Calculated properties

| Formula | Symmetry | Case | Theory | Result |
|---|---|---|---|---|
| CH₂NH₂(ads) → CH₂NH(ads) + H(ads) on Al-terminated Ni₂Al₃(101̄1) | - | - | RPBE//rev-vdW-DF2 | activation barrier from the adsorbed reactant 1.13 eV |
| As₂Se₃ | C2/m, No. 12 | Rh substituting for As, Wyckoff position 4i, 6-fold coordinated by Se, average bond length 2.68 Å | r2SCAN+rVV10 | Bader charge of the Rh atom (defect charge 0) 0.37 e |